* beta-SiC, C-site Ti (Ti_C): r²SCAN titanium Bader net charge at a total defect charge of +3 1.29 e, titanium Bader net charge at a total defect charge of +2 1.24 e, titanium Bader net charge at a total defect charge of +1 1.16 e, titanium Bader net charge at a total defect charge of 0 1.02 e